DFT results

formula & space group & case & method & remark & result \\
\hline
ZrTa2 & Fd-3m, cubic & neutral Zr vacancy defect, 24 atoms/cell & hybrid DFT (HSE06) & - & electronic DOS in a window of about ±0.4 eV centered on the Fermi energy 1.043 states/eV per atom \\
TaNb2MoSe8 & Pmm2, orthorhombic & - & hybrid DFT (HSE06) & - & electronic DOS in a window of about ±0.4 eV centered on the Fermi energy 0.401 states/eV per atom \\
MgPt3 & Cmmm, orthorhombic & neutral Mg-on-Pt antisite defect (next to 4 Mg and 8 Pt), 32 atoms/cell & TM & - & electronic DOS in a window of about ±0.4 eV centered on the Fermi energy 0.589 states/eV per atom \\
Ti3Pt & Pm-3n, cubic & - & DFT (r2SCAN) & - & electronic DOS in a window of about ±0.4 eV centered on the Fermi energy 1.164 states/eV per atom \\
L12 FePd3 & Pm-3m, cubic & Pd-site Ca, on 1 of 24 sublattice sites & hybrid DFT (HSE06) & - & electronic DOS in a window of about ±0.4 eV centered on the Fermi energy 0.351 states/eV per atom; spin polarisation in the vicinity of the Fermi level -25.51 %; largest local spin magnetic moment μ_spin 3.865 Bohr magnetons \\
NiAu3 & I4/mmm & Pd substituting for Au (site 3 of 3), 16.7% Pd & mBEEF & - & electronic DOS in a window of about ±0.4 eV centered on the Fermi energy 1.189 states/eV per atom \\
Pd9Au2Zn & P4/mmm & neutral N interstitial, 24-atom cell & DFT (PBEsol) & doubtful & electronic DOS in a window of about ±0.4 eV centered on the Fermi energy 0.871 states/eV per atom \\
MgZnGa & C2/m & neutral Ar interstitial, 24-atom cell & DFT (PBEsol) & - & electronic DOS in a window of about ±0.4 eV centered on the Fermi energy 0.320 states/eV per atom \\
MgIn7 & Fm-3m, cubic & neutral native Mg interstitial, 32 atoms/cell & optPBE-vdW & doubtful & electronic DOS in a window of about ±0.4 eV centered on the Fermi energy 0.481 states/eV per atom \\
full-Heusler HfNi2Sn & - & - & HISS & - & electronic DOS in a window of about ±0.4 eV centered on the Fermi energy 0.276 states/eV per atom \\
LaPdGeN & P4/nmm, tetragonal & - & DFT (PBEsol) & - & electronic DOS in a window of about ±0.4 eV centered on the Fermi energy 0.372 states/eV per atom \\
AuCu2Mg & F222, orthorhombic & - & DFT-LDA & - & electronic DOS in a window of about ±0.4 eV centered on the Fermi energy 0.299 states/eV per atom \\
CaPdPtGe2 & I-4m2 & Co substituting for Pd, 1 in 5 & HSEsol & - & electronic DOS in a window of about ±0.4 eV centered on the Fermi energy 0.374 states/eV per atom; spin polarisation in the vicinity of the Fermi level 2.51 %; M_tot per cell 1.875 Bohr magnetons; largest local spin magnetic moment μ_spin 1.832 Bohr magnetons \\
Zr5Sn3Si & P63/mcm, hexagonal & Si-site Al, on 1 of 4 sublattice sites & hybrid DFT (HSE06) & - & electronic DOS in a window of about ±0.4 eV centered on the Fermi energy 0.476 states/eV per atom \\
MgZr6N & P-1 & Hf substituting for Zr (14-fold site), 1 in 18 & SOGGA & - & electronic DOS in a window of about ±0.4 eV centered on the Fermi energy 0.978 states/eV per atom \\
GeSi3C3Sn & Pm & neutral Ge vacancy, 32-atom cell & DFT (PBEsol) & - & electronic DOS in a window of about ±0.4 eV centered on the Fermi energy 0.119 states/eV per atom \\
LaCo2Pt3 & Cmmm, orthorhombic & - & DFT (PBEsol) & - & electronic DOS in a window of about ±0.4 eV centered on the Fermi energy 1.071 states/eV per atom; spin polarisation in the vicinity of the Fermi level -47.38 %; Hill shear modulus 69.49 GPa; VRH-averaged elastic modulus E 183.7 GPa; largest local spin magnetic moment μ_spin 1.674 Bohr magnetons; ν_VRH 0.322 \\
Al3Sb2As & Cmcm, orthorhombic & - & rSCAN & - & electronic DOS in a window of about ±0.4 eV centered on the Fermi energy 0.284 states/eV per atom \\
Ti4GeN3 & P63/mmc, hexagonal & Ge-site In, x_In = 25% & DFT (r2SCAN) & - & electronic DOS in a window of about ±0.4 eV centered on the Fermi energy 0.421 states/eV per atom \\
Ba2CuO3 & Immm, orthorhombic & Cu-site P, x_P = 20% & SCAN+rVV10 & doubtful: the average over energy may be far from the value at the Fermi level itself, and can even change the other way & electronic DOS in a window of about ±0.4 eV centered on the Fermi energy 0.124 states/eV per atom \\
Cu4Te2S & P21/m, monoclinic & - & DFT (r2SCAN) & - & electronic DOS in a window of about ±0.4 eV centered on the Fermi energy 0.467 states/eV per atom \\
CSn2Pb & Pmn21 & - & rev-vdW-DF2 & - & electronic DOS in a window of about ±0.4 eV centered on the Fermi energy 0.406 states/eV per atom \\
LaMoO4 & C2/c & - & DFT (PBEsol) & - & electronic DOS in a window of about ±0.4 eV centered on the Fermi energy 0.362 states/eV per atom; spin polarisation in the vicinity of the Fermi level 62.80 %; Hill shear modulus 56.83 GPa; VRH-averaged elastic modulus E 150.2 GPa; largest local spin magnetic moment μ_spin 0.487 Bohr magnetons; ν_VRH 0.322 \\
Zn3Ga5 & R-3m & Ag substituting for Zn, 1 in 12 & BEEF-vdW & doubtful & electronic DOS in a window of about ±0.4 eV centered on the Fermi energy 0.371 states/eV per atom \\
ordered Mg0.5Zn0.5TiPd2 & R-3m, rhombohedral & - & DFT (PBEsol) & - & electronic DOS in a window of about ±0.4 eV centered on the Fermi energy 0.829 states/eV per atom \\
Ba2Au3 & R-3m, rhombohedral & - & DFT (r2SCAN) & - & electronic DOS in a window of about ±0.4 eV centered on the Fermi energy 0.481 states/eV per atom \\
Y6AsPSb4 & Cmmm, orthorhombic & - & MS2 & - & electronic DOS in a window of about ±0.4 eV centered on the Fermi energy 0.122 states/eV per atom \\
Ti2Ni & Fd-3m, cubic & Ti-site Pb (14-fold site), on 1 of 16 sublattice sites & DFT (PBEsol) & - & electronic DOS in a window of about ±0.4 eV centered on the Fermi energy 1.367 states/eV per atom \\
TaW2S4Se2 & Cm, monoclinic & - & HSE06+D3(BJ) & - & electronic DOS in a window of about ±0.4 eV centered on the Fermi energy 0.217 states/eV per atom \\
Pd3CuO6 & Cmmm, orthorhombic & - & BEEF-vdW & - & electronic DOS in a window of about ±0.4 eV centered on the Fermi energy 0.343 states/eV per atom \\
Nb2W2CN3 & P3m1, trigonal & W-site Bi (site 1 of 4), x_Bi = 8.33% & SCAN+rVV10 & - & electronic DOS in a window of about ±0.4 eV centered on the Fermi energy 0.262 states/eV per atom \\
Zr2Cr3Si & P63/mmc & - & hybrid DFT (HSE06) & - & electronic DOS in a window of about ±0.4 eV centered on the Fermi energy 0.679 states/eV per atom \\